Calculated properties

[DFT-HSE06] wurtzite BeO [P63mc], P on O's site, charge -1: on-site spring constant k_min of phosphorus in the most compliant direction = 29.9 eV/Å², on-site force constant of P along the intermediate principal axis = 30.0 eV/Å², on-site force constant of P along the stiffest direction = 30.0 eV/Å²
[DFT-HSE06] bixbyite In2O3 [Ia-3], P on O's site, charge +1, P relaxed off the site: on-site spring constant k_min of phosphorus in the most compliant direction = 10.4 eV/Å², on-site force constant of P along the intermediate principal axis = 22.1 eV/Å², on-site force constant of P along the stiffest direction = 26.7 eV/Å²
[DFT-HSE06] zinc-blende GeSi [F-43m], interstitial P, ordered model, charge +1 (remark: from a small supercell, whose images affect the defect strongly; rough, as an atom is too loosely held to be harmonic): on-site spring constant k_min of phosphorus in the most compliant direction = 5.2 eV/Å², on-site force constant of P along the intermediate principal axis = 7.0 eV/Å², on-site force constant of P along the stiffest direction = 7.0 eV/Å²
[DFT-HSE06] α-Al2O3, P incorporated on the O sublattice, charge -1: on-site spring constant k_min of phosphorus in the most compliant direction = 13.7 eV/Å², on-site force constant of P along the intermediate principal axis = 33.9 eV/Å², on-site force constant of P along the stiffest direction = 46.4 eV/Å²
[DFT-PBEsol] zincblende GaP: onsite force constant Φii of the phosphorus atom along any direction = 12.5 eV/Å²
[DFT-PBEsol] β-Si3N4, P incorporated on the Si sublattice, charge -1, P relaxed off the site, like an interstitial beside a vacancy (remark: its small supercell probably lowers the symmetry): on-site spring constant k_min of phosphorus in the most compliant direction = 18.1 eV/Å², on-site force constant of P along the intermediate principal axis = 21.5 eV/Å², on-site force constant of P along the stiffest direction = 29.8 eV/Å²
[DFT-HSE06] zincblende AlSb, P incorporated on the Al sublattice, neutral (remark: its small supercell probably lowers the symmetry; from a small supercell, whose images affect the defect strongly): on-site spring constant k_min of phosphorus in the most compliant direction = 6.5 eV/Å², on-site force constant of P along the intermediate principal axis = 6.9 eV/Å², on-site force constant of P along the stiffest direction = 6.9 eV/Å²
[DFT-HSE06] ZB GaAs, P incorporated on the Ga sublattice, charge +1, 1 unpaired electron (remark: from a small supercell, whose images affect the defect strongly): on-site spring constant k_min of phosphorus in the most compliant direction = 8.4 eV/Å², on-site force constant of P along the intermediate principal axis = 8.4 eV/Å², on-site force constant of P along the stiffest direction = 9.9 eV/Å²
[DFT-HSE06] monoclinic Ga2O3, P incorporated on the Ga sublattice, tetrahedral Ga site, charge +2: on-site spring constant k_min of phosphorus in the most compliant direction = 55.3 eV/Å², on-site force constant of P along the intermediate principal axis = 60.6 eV/Å², on-site force constant of P along the stiffest direction = 63.2 eV/Å²
[DFT-r2SCAN] B1 MgO, P in an interstitial position, charge +3: on-site spring constant k_min of phosphorus in the most compliant direction = 37.1 eV/Å², on-site force constant of P along the intermediate principal axis = 37.1 eV/Å², on-site force constant of P along the stiffest direction = 50.7 eV/Å²
[DFT-HSE06] rutile SnO2 [P42/mnm, #136], P incorporated on the Sn sublattice, charge +1: on-site spring constant k_min of phosphorus in the most compliant direction = 18.2 eV/Å², on-site force constant of P along the intermediate principal axis = 26.1 eV/Å², on-site force constant of P along the stiffest direction = 32.0 eV/Å²
[DFT-HSE06] cubic BAs [F-43m, #216], P in an interstitial position, charge -1 (remark: from a small supercell, whose images affect the defect strongly): on-site spring constant k_min of phosphorus in the most compliant direction = 10.1 eV/Å², on-site force constant of P along the intermediate principal axis = 24.2 eV/Å², on-site force constant of P along the stiffest direction = 31.8 eV/Å²
[DFT-PBEsol] 3C-SiC [F-43m, #216], P incorporated on the Si sublattice, charge +1: onsite force constant Φii of the phosphorus atom along any direction = 29.5 eV/Å²
[DFT-HSE06] 2H-AlN, P incorporated on the Al sublattice, neutral: on-site spring constant k_min of phosphorus in the most compliant direction = 19.9 eV/Å², on-site force constant of P along the intermediate principal axis = 19.9 eV/Å², on-site force constant of P along the stiffest direction = 27.0 eV/Å²
[DFT-PBEsol] wurtzite GaN [P63mc], P on N's site, neutral: on-site spring constant k_min of phosphorus in the most compliant direction = 20.7 eV/Å², on-site force constant of P along the intermediate principal axis = 20.7 eV/Å², on-site force constant of P along the stiffest direction = 21.1 eV/Å²
[DFT-r2SCAN] baddeleyite-type HfO2, P incorporated on the Hf sublattice, charge +1, P relaxed off the site: on-site spring constant k_min of phosphorus in the most compliant direction = 43.0 eV/Å², on-site force constant of P along the intermediate principal axis = 57.0 eV/Å², on-site force constant of P along the stiffest direction = 65.4 eV/Å²